{"formula": "Al₂CuCo₂", "sg": "I4/mmm, no. 139", "case": "neutral vacancy on the copper sublattice (V_Cu), 25 atoms per supercell", "xc": "TM", "density of states within about 0.4 eV of the Fermi level [states/eV per atom]": 0.685, "spin polarisation near the Fermi level [%]": -48.46, "net spin moment of the cell [μB]": 12.35, "largest spin moment on one atom [μB]": 1.335}
{"formula": "Al₃Ti₁₀Sb₃", "sg": "P-62m, no. 189", "case": "substitutional arsenic impurity at the antimony site (As_Sb), substituted fraction x = 1/6", "xc": "r2SCAN", "density of states within about 0.4 eV of the Fermi level [states/eV per atom]": 0.767}